Simulation summary

methylated amorphous SiO2 (a model of SiOCH), with 2.8 Si-CH3 and 1.4 OH per nm², reaction O-H* + Hf(NO3)4 → O-Hf(NO3)3* + HNO3, 1.45 nm² cell, gas at 10 Pa; transition-state theory on rev-vdW-DF2//r2SCAN+rVV10 (remark: this method missed its lab check on sticking probabilities; one patch of a glass that a learned potential made; the saddle covers only an earlier part of the step; the slab may have a lower form); k$_{B}$ T² d ln k/dT for the reaction from the adsorbed state at 250 °C: 0.38 eV; log k (base 10, k in s⁻¹) for the surface reaction from the adsorbed state at 250 °C: 9.0; lg of the reactive collision probability at the surface at 250 °C: -3.5